Simulation summary

Compound, Symmetry, Case, Method, Remark, EA [eV], experiment
Al5As4Sb, I-4m2, "(100) surface, 8.2 Å film", GGA-PBEsol, -, 4.33, -
Au₂GeK₂Se₄, -, "(010) film, thickness: approx. 10 Å, indexing: ordered cell, substitution: Te for outermost Se", PW91, -, 3.68, -
monoclinic PtSSe₃Sn, Pm, "sheet, 1 ML", vdW-DF-cx, doubtful, 4.61, -
wurtzite ZnSe, P63mc, "(10-10) surface, 13.8 Å film", GGA-PBEsol, -, 4.05, "ZnSe (cubic, F-43m): electron affinity = 4.09 eV"
diamond-cubic Ge, Fd-3m, "(111) surface, 6.7 Å film, hydrogen-capped", GGA-PBEsol, -, 4.11, -
BSb, -, "germanium at the boron position (Ge(B)) in a sheet, 1 out of 16", PW91, doubtful, 4.49, -
tetragonal SSeSn, I4₁md, "(110)-oriented surface, 7.9 Å thick", HSE, -, 4.82, -
rutile O₂Ti, -, "(110)-oriented surface, 9.7 Å thick", r²SCAN, -, 5.99, "O2Ti (rutile, P42/mnm): electron affinity = 4 eV (single crystal, derived from Au barrier height, assuming effective mass 9 m0, Au Schottky barrier)"